Simulation summary

compound	system	functional	remark	harmonic wavenumber (intensity-weighted mean) [cm-1]
α-cristobalite SiO₂(101) slab bearing 4.9 single silanols (≡Si-OH) per square nanometer of surface	band of the rock of CH3 bonded to N (the 3rd highest in wavenumber of 3 such; 3 modes per cell) at the reacting site after the step O-Mo(NMe2)3* → O-MoH(NMe2)2* + MeN=CH2 (earlier: Mo(NMe2)4 binds at O-H and loses NMe2 as HNMe2), 1.6 nm² per periodic cell	rev-vdW-DF2	such values missed their lab check in r2SCAN+rVV10; the product may have lower forms	1032